Task: estimate the RPBE//rev-vdW-DF2 result for the surface step SiH2OC(CF3)(CHC(CF3)(O))* → SiHOC(CF3)(CHC(CF3)(O))* + H* on the Ru(0001) surface.
Answer: forward activation barrier from the adsorbed reactant 0.06 eV

Task: estimate the rev-vdW-DF2 result for the decomposition of surface-bound HCOOH to surface-bound HCOO and hydrogen adatom on Mo(110) (remark: this method missed its lab check).
Answer: forward activation barrier from the adsorbed reactant 0.60 eV and saddle-point energy with respect to the gaseous reactant -1.09 eV

Task: estimate the optB88-vdW//rev-vdW-DF2 result for the decomposition of surface-bound CH2NH to surface-bound CHNH and hydrogen adatom on Rh(111) (remark: the same calculation in rev-vdW-DF2 missed its lab check).
Answer: forward activation barrier from the adsorbed reactant 0.53 eV and saddle-point energy with respect to the gaseous reactant -1.11 eV

Task: estimate the rev-vdW-DF2 result for the dissociation step *CHNH2 → *NH2 + *CH on F/Ir(111) with 9.7 F atoms per nm² already on the surface (1.03 nm² surface supercell) (remark: this method missed its lab check on clean surfaces' barriers).
Answer: forward activation barrier from the adsorbed reactant 1.43 eV, reverse activation barrier from the separately adsorbed products 1.06 eV and transition-state destabilization relative to the clean surface, both energies referenced to the gas (positive = less stable) -0.75 eV

Task: estimate the r²SCAN+rVV10//rev-vdW-DF2 result for the decomposition of surface-bound SiH2I2 to surface-bound SiH2I and iodine adatom on Cu(111) (remark: the same calculation in rev-vdW-DF2 missed its lab check; an adsorbate has partly split; it probably has a faster way to split).
Answer: forward activation barrier from the adsorbed reactant 0.04 eV